PBE gives In3AlO6 (R3) (+1.5% shear strain between [11-20] and [0001]) an average nearest-neighbor distance of 2.014 Å, a min. In–1NN distance of 2.124 Å and a longest In–X distance (X = first-shell neighbor) of 2.324 Å.